DFT results

| Crystal | Case | Functional | Remark | Result |
|---|---|---|---|---|
| amorphous SiO<sub>2</sub> with 4.1 OH/nm² | reaction O-H* + Mo(cht)(CO)3 → O-Mo(CO)3(cht·H)* (Mo(cht)(CO)3 = tricarbonyl(cycloheptatriene)molybdenum) at a full inhibitor layer of butylphosphonic acid (bound by BuPO3H2 + OH* → PC4H10O3* + H2O; 3.4 per nm²), less one molecule per cell,, 1.45 nm² cell, gas at 10 Pa | transition-state theory on optB88-vdW//r2SCAN+rVV10 | not checked against measurements; one patch of a glass that a learned potential made; the product can fall back, so it assumes a further step that takes 1 s; the slab has a lower form; with estimated vibrations | log10 of the net turnover frequency in s⁻¹ at 150 °C, neglecting competing reactions -17.0; log10 of the net turnover frequency in s⁻¹ at 250 °C, neglecting competing reactions -16.5; log10 of the net turnover frequency in s⁻¹ at 350 °C, neglecting competing reactions -16.1 |
| a-Si<sub>3</sub>N<sub>4</sub> with 4.3 NH<sub>2</sub>/nm² and 4.3 NH/nm² | reaction [C2H3O2]* + Mo(PhEt)2 → [C2H3O2]Mo(PhEt)* + PhEt (Mo(PhEt)2 = bis(ethylbenzene)molybdenum) at a full inhibitor layer of acetic acid (bound by AcOH + NH2* → C2H3O2* + NH3; 4.3 per nm²), 1.16 nm² cell, gas at 10 Pa | transition-state theory on rev-vdW-DF2//r2SCAN+rVV10 | not checked against measurements; crowded by its periodic images; from a constrained structure, not a true saddle; its edge-sharing tetrahedra may be unusually reactive; one patch of a glass that a learned potential made; the slab has a lower form; the top may be a constrained point on the way into the layer; with estimated vibrations | log10 of the net turnover frequency in s⁻¹ at 150 °C, neglecting competing reactions -22.7; log10 of the net turnover frequency in s⁻¹ at 250 °C, neglecting competing reactions -18.9; log10 of the net turnover frequency in s⁻¹ at 350 °C, neglecting competing reactions -16.4 |
| bare Ru(0001) slab | reaction RuCp2 → C10H9Ru* + H* (by C-H scission; RuCp2 = bis(cyclopentadienyl)ruthenium) at a full inhibitor layer of butanethiol (bound by BuSH → C4H9S* + ½ H2; 5.7 per nm²), 1.57 nm² cell, gas at 10 Pa | transition-state theory on optB88-vdW//r2SCAN+rVV10 | not checked against measurements; from a constrained structure, not a true saddle; the final products' energy is unknown; with estimated vibrations | log10 of the net turnover frequency in s⁻¹ at 150 °C, neglecting competing reactions -67.1; log10 of the net turnover frequency in s⁻¹ at 250 °C, neglecting competing reactions -54.3; log10 of the net turnover frequency in s⁻¹ at 350 °C, neglecting competing reactions -45.6 |
| bare W(110) slab | reaction Hf(OtBu)4 → C16H35HfO4* + H* (by C-H scission; Hf(OtBu)4 = tetrakis(tert-butoxo)hafnium) at a full inhibitor layer of pyridine (bound by pyridine → C5H4N* + ½ H2; 4.7 per nm²), less one molecule per cell,, 1.48 nm² cell, gas at 10 Pa | transition-state theory on optB88-vdW//r2SCAN+rVV10 | not checked against measurements; assumes that the H is carried off; the inhibitors move aside, over an unknown barrier; with estimated vibrations | log10 of the net turnover frequency in s⁻¹ at 150 °C, neglecting competing reactions -7.0; log10 of the net turnover frequency in s⁻¹ at 250 °C, neglecting competing reactions -7.1; log10 of the net turnover frequency in s⁻¹ at 350 °C, neglecting competing reactions -7.1 |
| amorphous HfO2 with 6.7 OH per nm² | reaction [C5H7O2]* + HfCl4 → Cl* + [C5H7O2]HfCl3* at a full inhibitor layer of acetylacetone (enol) (bound by Hacac + OH* → C5H7O2* + H2O; 3.3 per nm²), 1.19 nm² cell, gas at 10 Pa | transition-state theory on optB88-vdW//r2SCAN+rVV10 | not checked against measurements; from a constrained structure, not a true saddle; in the adsorbed product the ligand only bridges to the surface; one patch of a glass that a learned potential made; the product can fall back, so it assumes a further step that takes 1 s; the top may be a constrained point on the way into the layer; with estimated vibrations | log10 of the net turnover frequency in s⁻¹ at 150 °C, neglecting competing reactions 3.7; log10 of the net turnover frequency in s⁻¹ at 250 °C, neglecting competing reactions 2.2; log10 of the net turnover frequency in s⁻¹ at 350 °C, neglecting competing reactions -0.4 |
| clean TiN(100) surface | reaction MoCp2H2 → MoH2(C5H5)* + C5H5* (MoCp2H2 = bis(cyclopentadienyl)dihydridomolybdenum) at a full inhibitor layer of bis(dimethylamino)dimethylsilane (bound by SiMe2(NMe2)2 → SiC4H12N* + C2H6N*; 1.1 per nm²), 1.78 nm² cell, gas at 10 Pa | transition-state theory on optB88-vdW//r2SCAN+rVV10 | not checked against measurements; its electronic state is in doubt; with estimated vibrations | log10 of the net turnover frequency in s⁻¹ at 150 °C, neglecting competing reactions -18.8; log10 of the net turnover frequency in s⁻¹ at 250 °C, neglecting competing reactions -15.4; log10 of the net turnover frequency in s⁻¹ at 350 °C, neglecting competing reactions -13.2 |
| amorphous Al<sub>2</sub>O<sub>3</sub> with 7.2 OH/nm² | reaction [CH3O3S]* + MoO2Cl2 → Cl* + [CH3O3S]MoO2Cl at a full inhibitor layer of methanesulfonic acid (bound by MeSO3H + OH* → CH3SO3* + H2O; 3.6 per nm²), 1.11 nm² cell, gas at 10 Pa | transition-state theory on ωB97M-V//r2SCAN+rVV10 | not checked against measurements; from a constrained structure, not a true saddle; one patch of a glass that a learned potential made; the slab has a lower form; the true top may be higher; with estimated vibrations | log10 of the net turnover frequency in s⁻¹ at 250 °C, neglecting competing reactions -3.8; log10 of the net turnover frequency in s⁻¹ at 400 °C, neglecting competing reactions -2.1; log10 of the net turnover frequency in s⁻¹ at 550 °C, neglecting competing reactions -1.4 |
| bare Cu(111) slab | reaction [C4H9S]* + HfCp2Cl2 → Cl* + [C4H9S]Hf(C5H5)2Cl (HfCp2Cl2 = dichlorobis(cyclopentadienyl)hafnium) at a full inhibitor layer of butanethiol (bound by BuSH → C4H9S* + ½ H2; 6.1 per nm²), less one molecule per cell,, 1.48 nm² cell, gas at 10 Pa | transition-state theory on r2SCAN+rVV10 | not checked against measurements; an inhibitor lifts off the surface, over an unknown barrier; from a constrained structure, not a true saddle; the final products' energy is unknown; with estimated vibrations | log10 of the net turnover frequency in s⁻¹ at 150 °C, neglecting competing reactions -33.2; log10 of the net turnover frequency in s⁻¹ at 250 °C, neglecting competing reactions -27.1; log10 of the net turnover frequency in s⁻¹ at 350 °C, neglecting competing reactions -22.9 |
| amorphous Ta<sub>2</sub>O<sub>5</sub> with 4.7 OH/nm² | reaction O-H* + Hf(NMe2)4 → O-Hf(NMe2)3* + HNMe2 (Hf(NMe2)4 = tetrakis(dimethylamido)hafnium) at a full inhibitor layer of butanethiol (bound by BuSH + OH* → C4H9S* + H2O; 3.1 per nm²), less one molecule per cell,, 1.27 nm² cell, gas at 10 Pa | transition-state theory on optB88-vdW//r2SCAN+rVV10 | not checked against measurements; an upper limit; one patch of a glass that a learned potential made; other bonds change too; the slab has a lower form; with estimated vibrations | log10 of the net turnover frequency in s⁻¹ at 150 °C, neglecting competing reactions 4.1; log10 of the net turnover frequency in s⁻¹ at 250 °C, neglecting competing reactions 4.1; log10 of the net turnover frequency in s⁻¹ at 350 °C, neglecting competing reactions 4.0 |
| bare Mo(110) slab | reaction C5H14NSi* + H2 → SiMe3(NMe2) + H* at a full inhibitor layer of (dimethylamino)trimethylsilane (bound by SiMe3(NMe2) → SiC5H14N* + ½ H2; 2.0 per nm²), 1.54 nm² cell, gas at 10 Pa | transition-state theory on rev-vdW-DF2//r2SCAN+rVV10 | r2SCAN+rVV10 missed its lab check on layers' densities and losses; the loss may only thin the layer | log10 of the net turnover frequency in s⁻¹ at 150 °C, neglecting competing reactions -1.1; log10 of the net turnover frequency in s⁻¹ at 250 °C, neglecting competing reactions 1.3; log10 of the net turnover frequency in s⁻¹ at 350 °C, neglecting competing reactions 1.7; log10 of the net turnover frequency in s⁻¹ at 450 °C, neglecting competing reactions 1.9 |
| H-passivated Si(100)-2×1 with each dimer atom bonded to one H | reaction Si-H* + MoCp2H2 → Si-MoH2(C5H5)* + CpH (MoCp2H2 = bis(cyclopentadienyl)dihydridomolybdenum), 1.18 nm² cell, gas at 10 Pa | transition-state theory on HSE06-D3(BJ)//r2SCAN+rVV10 | r2SCAN+rVV10 missed its lab check on sticking probabilities; a higher saddle may lie on the way; a lower path may exist; an upper limit; with estimated vibrations | log10 of the net turnover frequency in s⁻¹ at 150 °C, neglecting competing reactions -10.7; log10 of the net turnover frequency in s⁻¹ at 250 °C, neglecting competing reactions -8.7; log10 of the net turnover frequency in s⁻¹ at 350 °C, neglecting competing reactions -7.3; log10 of the net turnover frequency in s⁻¹ at 450 °C, neglecting competing reactions -6.3 |